Calculated properties

With PBEsol, we obtain for a neutral Cl vacancy (1-fold site) in a sheet of AgAuCl4 (36-atom cell) an electron affinity of 6.1 eV.
Calculations on Na3CoO2 (100) in P42/mnm (13.9 Å thick film) with r2SCAN+rVV10 yield a largest single-site spin moment (m_max) of 1.755 μB.
With HSE06, we obtain for a (001) film of Ti2NbGe6 (about 14 Å thick ({0001} on the underlying hexagonal axes), with Hf for the outermost Ti) a WF of 3.7 eV.
With r2SCAN+D3(BJ), we obtain for the (001) surface of PtPd2Cu in Cmcm (7.6 Å film) a theoretical band gap of 0.0 eV.